DFT results

formula & symmetry & system & functional & result \\
\hline
AlSiP & P3m1 & - & PBEsol & computed minimum direct energy gap 1.851 eV \\
Bi$_2$S$_2$Te & C2/m & -0.75% uniaxial strain along [100] & HSE06+D3(BJ) & computed minimum direct energy gap 1.766 eV; strain energy 0.274 meV atom⁻¹; σ (uniaxial, tension positive) -0.456 GPa \\